Simulation summary

* amorphous InGaZnO$_{4}$ with a low mass density of 5.53 g cm⁻³, O atom (bonded to 2 In and 1 Ga at 1.79 to 2.10 Å), defect-free, melt-quenched sample 1: HSE06 on r2SCAN geometries (remark: such values missed their lab check; a learned potential made the glass) electric quadrupole coupling constant C_Q of the O-17 nucleus 4.77 MHz